First-principles data

Formula & Symmetry & Functional & Result \\
\hline
fresnoite-type Rb2V3O8 & - & r2SCAN+U, with HSE06's ε∞ & highest vibration at Γ, with the longitudinal shift 1050 cm⁻¹; static birefringence 0.66 \\
WO(PO4) & Pna2_1, orthorhombic & r2SCAN+U, with HSE06's ε∞ & highest vibration at Γ, with the longitudinal shift 1258 cm⁻¹; largest principal refractive index 2.26 \\
Zn2MnTa2O8 & C2/c, monoclinic & r2SCAN+U, with HSE06's ε∞ & highest vibration at Γ, with the longitudinal shift 849 cm⁻¹ \\
manganese selenogallate & I-4, tetragonal & r2SCAN, with HSE06's ε∞ & highest vibration at Γ, with the longitudinal shift 275 cm⁻¹ \\